Calculated properties

compound	system	theory	remark	energy to split into supported clusters of 4 and 2 atoms [eV]
W(110)-supported Sb6 cluster	most stable configuration found, no reaction with the surface	RPBE	the same calculation in r2SCAN+rVV10 missed its lab check; a larger cell may hold a lower, longer shape	-0.04
Ru(0001)-supported Fe6 cluster	most stable configuration found, no reaction with the surface	RPBE	the same calculation in r2SCAN+rVV10 missed its lab check; a larger cell may hold a lower, longer shape; its magnetic state differs between methods	0.64